Compound  System  Functional  Remark  ²H quadrupole coupling constant C_Q [MHz]  Electric field gradient asymmetry parameter
amorphous In-Zn oxide (In:Zn = 2:1)  H atom (neighbours Zn at 1.81 Å (which has 3 O), In at 1.85 Å (4 O); nearest O at 2.52 and 2.64 Å) at interstitial H (charge -1; as H on metal; nearest metals Zn at 1.8 Å, In at 1.9 Å, Zn at 2.3 Å, Zn at 2.9 Å and In at 3.5 Å)  LAK on r²SCAN geometries  such values missed their lab check, which had only other elements; a learned potential made the glass; usually not the lowest form at this charge  0.061  0.23